Computed values

According to r2SCAN+rVV10, AlIn₇Ra₄Te₁₆ (Pm) has a modulus of elasticity in shear of 11 GPa and an elastic modulus of 28 GPa.